At the HSEsol level, In4AlPAs4 [Imm2] shows a speed of sound (longitudinal, polycrystalline) of 4.673 km/s, an isotropic aggregate V_S of 2.564 km/s and a Debye temperature from elastic constants of 287.3 K.
At the PBEsol level, trigonal Ir₉Fe₂Cr [P-3m1] shows a speed of sound (longitudinal, polycrystalline) of 5.237 km/s, an isotropic aggregate V_S of 3.264 km/s and a Debye temperature from elastic constants of 450.5 K.
According to PBEsol+D3(BJ), Rb2AgAlI6 [Fm-3m] has a speed of sound (longitudinal, polycrystalline) of 2.993 km/s, an isotropic aggregate V_S of 1.583 km/s and a Debye temperature from elastic constants of 159.4 K.
At the LDA level, MgInBi [F-43m] shows a speed of sound (longitudinal, polycrystalline) of 2.976 km/s, an isotropic aggregate V_S of 1.412 km/s and a Debye temperature from elastic constants of 156.5 K.